We ran r2SCAN on GeSc2SeTe3 in No. 44 (uniaxially strained by -1.6% along [010]) (remark: doubtful) and found that its minimum first-shell distance around Ge is 2.865 Å and its distance from Ge to its farthest first-shell neighbor is 2.959 Å.
When anatase HfO2 (-0.5% isotropic strain within the (001) plane) is calculated with MACE-MPA-0+D3(BJ) (machine-learned potential), the lowest zone-center optical phonon frequency (negative if imaginary) is 101.2 cm^-1.